Computed values

GaTi4N2 [Cmcm, No. 63], (131) facet
functional: DFT-r2SCAN
surface energy: 2.13 J/m2